Cu<sub>7</sub>Al [Fm-3m] by r2SCAN → permittivity at 633 nm (ε1) -11, permittivity at 633 nm (ε2) 6.4
Pd<sub>3</sub>Zn<sub>5</sub> [Cmmm] by r2SCAN → interband ε2 (3 eV) 9.2, interband ε2 (5 eV) 7.1
Zr<sub>3</sub>NbTe<sub>8</sub> [R-3m] by r²SCAN+rVV10 → nearest neighbours (Nb–Te) 2.84 Å, nearest neighbours (Zr–Te) 2.89 Å
delta2-MoN by r2SCAN → interband ε2 (3 eV) 18, interband ε2 (5 eV) 8.4
PdSi<sub>2</sub>P<sub>3</sub> [Imm2] by r2SCAN → field gradient Vzz (Si) -0.89 ×10²¹ V/m², field gradient's asymmetry (Si) 0.59
WRhPt4 [Pmmm] by r2SCAN → reflectance (450 nm) 68 %, reflectance (550 nm) 69 %, reflectance (633 nm) 69 %, reflectance (650 nm) 69 %
NaLi<sub>4</sub>Pa<sub>3</sub>Se<sub>8</sub> [R-3m] by HSE06 → calculated gap of one spin 2.65 eV
Pd<sub>2</sub>ZnAl<sub>2</sub> [P4/mbm] by r2SCAN → interband ε2 (3 eV) 14, interband ε2 (5 eV) 4.8